[PBEsol] a 2-atom Ni cluster on graphene, unreacted with the surface (remark: the same calculation in r2SCAN+rVV10 missed its lab check): energy of the heaped or upright form less the flat-lying form = -0.02 eV
[r²SCAN on r²SCAN+rVV10 geometries] bare Ru(0001), F atom (bonded to C, and to Ru of the surface) of intact adsorbed CF2, coverage 0.99 per nm²: initial-state Bader charge of F (no core hole) = -0.65 e, final-state partial charge on F from Bader analysis, including the charge of the core hole = -0.01 e, adsorbate Bader electron gain in the core-hole state (overstates charge transfer) = 0.64
[HSE06 (relaxed in HSE06)] interstitial H in amorphous InGaZnO4 of low density (5.24 g/cm³), 168-atom sample no. 5 (remark: a learned potential made the glass; not checked against measurements; the RPA puts such levels lower in energy): level depth EC − ε(+1/-1) with each charge at its own most stable site (charge -1 limited to the hydride form) = -0.65 eV, (+1/-1) charge transition level below the conduction band minimum, between the most stable site of each charge state = -0.37 eV
[r²SCAN ΔSCF] gallium zinc oxide (amorphous, 1 Ga per 2 Zn), O atom (neighbours Ga at 1.82 Å (which has 4 O), Zn at 1.93 Å (4 O), Zn at 1.93 Å (4 O); 3.33 Å from the defect) at an O vacancy holding one H (charge +1; as H on metal; the missing O was bonded to 1 Ga and 3 Zn; nearest metals Ga at 1.8 Å, Zn at 1.9 Å, Zn at 2.4 Å, Zn at 3.0 Å and Zn at 3.2 Å) (remark: not checked against measurements; a learned potential made the glass; without the cell's charged background, about 0.2 eV higher per unit of positive charge): XPS chemical shift ΔEb of the O 1s level relative to its mean in the defect-free film = -0.16 eV